DFT results

Crystal, Symmetry, Theory, Remark, Result
ScNbO4 (scandium niobate), P2_1, GGA-PBE, doubtful, hole mass (harmonic mean over directions) 1.691 m_e
CuIr, P-3m1, GGA-PBEsol, -, density of states within about 0.2 eV of the Fermi level 0.794 states/eV per atom